- cubic CaHf3N4 (Pm-3m): r²SCAN G 179 GPa, Young's modulus 432 GPa
- Mg30FeVO32 (P4/mmm): r²SCAN+U G 130 GPa, Young's modulus 310 GPa
- monoclinic Mg4Mo2O9 (C2/c): r²SCAN+U G 72 GPa, Young's modulus 188 GPa
- cubic ordered Mg0.75Zn0.25O (Pm-3m): r²SCAN+rVV10 G 121 GPa, Young's modulus 296 GPa
- trigonal Y3P2Se (P-3m1): r²SCAN G 60 GPa, Young's modulus 146 GPa
- Sr2AuGe3 (Fmmm): r²SCAN G 41 GPa, Young's modulus 99 GPa
- hexagonal Hf4GaN2 (P6_3/mmc): r²SCAN G 111 GPa, Young's modulus 277 GPa
- monoclinic GaAl2Te3 (C2/m): r²SCAN+rVV10 G 14 GPa, Young's modulus 34 GPa
- monoclinic Ba7Pd5 (C2/m): r²SCAN G 10 GPa, Young's modulus 27 GPa
- monoclinic NaIn2As2 (C2/m): r²SCAN+rVV10 G 14 GPa, Young's modulus 38 GPa
- NaPdF3 (Pnma): r²SCAN G 21 GPa, Young's modulus 58 GPa
- orthorhombic Cs2Zn3S4 (Ibam): r²SCAN G 19 GPa, Young's modulus 47 GPa